Task: estimate the DFT (LDA) result for GaAlSSe2 in Cc (-3% biaxial strain in the (001) plane).
Answer: theoretical band gap 1.9 eV